Computed values

Calculations on the reaction Mo(CO)6 → Mo(CO)5* + CO at a full inhibitor layer of hexafluoroacetylacetone (enol) (bound by Hhfac + NH2* → C5HO2F6* + NH3; 1.7 per nm²) on amorphous Si3N4 film surface with NH2 and NH site densities of 4.3 and 4.3 nm⁻², respectively (1.16 nm² cell) with r²SCAN+rVV10 (remark: one patch of a glass that a learned potential made; the slab has a lower form) yield a reacting Mo-N distance at the transition state of 2.85 Å and a reacting Mo-C distance at the transition state of 2.94 Å.
Calculations on the reaction [C6H6N]* + MoO2Cl2 → Cl* + [C6H6N]MoO2Cl at a full inhibitor layer of aniline (bound by aniline + OH* → C6H6N* + H2O; 3.9 per nm²), less one molecule per cell, on non-crystalline Ta2O5 with 4.7 surface OH groups per square nanometer (1.27 nm² cell) with r²SCAN+rVV10 (remark: one patch of a glass that a learned potential made; the slab has a lower form) yield a reacting Mo-N distance at the transition state of 2.47 Å, a reacting Cl-Ta distance at the transition state of 3.50 Å, a reacting Mo-Cl distance at the transition state of 2.35 Å and a reacting N-Ta distance at the transition state of 2.10 Å.